DFT results

Compound, Space group, Method, Result
PbS₃SnZn, "I4mm, No. 107", PBEsol, formation energy -0.48 eV per atom
BaS₃Si, "C2/m, No. 12", GLLB-SC, harmonic average of the effective mass of holes over crystal directions 1.780 m_0